Computed values

cubic vanadium metal (V) [Im$\bar{3}$m] ([100] tensile deformation with full transverse and shear relaxation) was studied in GGA-PBEsol (remark: the same calculation in r2SCAN missed its lab check; in r2SCAN an instability sets in before the peak), where its ideal tensile strength σ$_{ideal}$ at the first Cauchy stress maximum equals 19.8 GPa.
Within HSE06 on r2SCAN geometries, cubic zinc monosulfide (ZnS) [F$\bar{4}$3m] ([110] tensile deformation with full transverse and shear relaxation) (remark: the same calculation in r2SCAN missed its lab check) is found to have an estimated ideal tensile strength σ$_{ideal}$ at the r2SCAN peak-stress strain of 12.1 GPa.